Compound	System	Functional	Remark	Result
amorphous Si3N4 surface terminated with 4.3 NH2 and 4.3 NH per nm²	etch step (*N)SiF3 + HF(g) + H2O(g) → *NH + H2O(g) + SiF4(g) (HF breaking the last Si-N back bond, with H2O as the proton's relay; once the site has reacted with 2 HF; the site also has a dative bond to *NH2), at the Si that starts bonded to F at 1.61, F at 1.61, F at 1.63, N at 1.72 and N at 2.15 Å, whose 1.72 Å bond breaks, 1.16 nm² cell	HSE06-D3(BJ)//r²SCAN+rVV10	not checked against measurements; one patch of a glass that a learned potential made; one site of one small amorphous model; the surface is metastable, as it has a lower form	simultaneous adsorption energy of both reactant molecules (below zero when bound) -1.28 eV
an O vacancy with added N near the interface of amorphous HfO2 on amorphous SiO2	2.0 Å into the amorphous HfO2 from interface 1	TASK	one site in one model; the glass itself may hold the carrier; includes a wider rearrangement of the stack; the same calculation in HSE06 missed its lab check	(+3/-1) charge transition level above the VBM of amorphous HfO2 0.77 eV
the gas-phase protolysis RuCl4 + N2H4 → Ru(NH2NH)Cl3 + HCl	-	ωB97X-D3(BJ)	a ground state's spin is unsure	Ru–Cl bond distance (reacting bond, first reactant) 2.16 Å; Mayer bond order of the reacting Ru-Cl bond in the first reactant 1.10; q(Ru) (Hirshfeld, reactant 1) 0.51 e
splitting of Al(CH3)2Cl2* into Al(CH3)Cl2* and CH3* on the Ni2Al3(10-11) surface with aluminum as the outermost layer	-	r²SCAN+rVV10//rev-vdW-DF2	this method puts whole depositions too far uphill	reaction energy for separately adsorbed reactants and products -0.74 eV